Simulation summary

compound	space group	method	largest on-site spin moment [μ_B]
AmCl₃ (americium(III) chloride)	P6₃/m	r2SCAN	6.054